Computed values

formula  space group  system  method  result
Cl2 Zn1  -  atomically thin sheet, -0.75% equibiaxial in-plane strain  r2SCAN meta-GGA  electron affinity 2.79 eV
PbRuO3  Pnma  at 8 GPa  PBEsol+DMFT  largest lasting moment of a d shell in the paramagnet 0.751 μB; largest instantaneous moment of a d shell 1.651 μB; mass enhancement of the quasiparticles 1.786